Calculated properties

Within hybrid DFT (HSE06), rhodium(III) oxide(0001) (space group #167) (4.7 Å film) is found to have a work function of 5.15 eV.

Within DFT-LDA, a (0001) slab of intermetallic Fe3Co2 (about 8 Å thick ({111} on the underlying cubic axes), with Ni for the outermost Co) is found to have a magnetic moment of 2.07 μB/atom.

ordered InP0.5As0.5(11-20) (space group #160) (8.6 Å film) was studied in PBE+D3(BJ), where its electron affinity equals 3.80 eV.

Within DFT (PBEsol), Mg substituting for Sc in YSc2N3 (space group I4/mmm) (1 in 10) (remark: doubtful) is found to have a density of states within about 0.4 eV of the Fermi level of 0.147 states/eV per atom.

Within DFT (PBEsol), ordered Cd0.5Mg0.5Te (space group #156) is found to have a computed band gap of 1.29 eV.

intermetallic Ag2NiSn (space group #129) was studied in DFT (PBEsol) (remark: without LO-TO splitting), where its highest zone-center phonon equals 203 cm-1.

TiVGe2Si2 (space group #22) was studied in DFT (PBEsol), where its computed band gap equals 0.00 eV.

tantalum molybdenum nitride (TaMoN2) (space group #164) was studied in SevenNet-0 (machine-learned potential), where its lowest optical phonon at the zone centre (negative if imaginary) equals 80.75 cm⁻¹.

A neutral vacant Si site (site 2 of 2) in palladium nickel silicide (PdNiSi2) (space group #31) (32-atom cell) was studied in DFT (PBE), where its density of states within about 0.4 eV of the Fermi level equals 0.290 states/eV per atom.

ordered ZnSe0.2Te0.8 (space group #160) was studied in DFT (r2SCAN), where its lattice constant a equals 4.265 Å, its lattice constant c equals 52.15 Å, its density equals 5.556 g/cm³, its mean distance to the nearest neighbour equals 2.586 Å and its shortest distance between two atoms equals 2.457 Å.

Within DFT (PBEsol), HfZrN2 (space group P-6m2) (under -1.2% of biaxial strain in the (0001) plane) is found to have a lattice constant a of 3.104 Å and a lattice constant c of 5.446 Å.

Ga-site Zn (site 2 of 3) in ordered In0.5Ga1.5O3 (space group #146) (16.7% Zn) was studied in DFT (PBEsol), where its lattice constant a equals 5.148 Å, its lattice constant c equals 13.73 Å, its mean distance from the doped site to its 6 nearest neighbours equals 2.071 Å and its change in volume per atom equals 0.721 %.